gaseous NbF5(NMe3), name: pentafluoro(trimethylamine)niobium
functional: ωB97X-D3(BJ)
min. Nb-F distance (centre to ligand): 1.847 Å
center-to-ligand d_max(Nb–F): 1.875 Å
Nb–N distance: 2.375 Å
smallest angle between two Nb–F bonds at the same Nb atom: 88 °
maximum F–Nb–F valence angle: 165 °
min ∠F-Nb-N: 80 °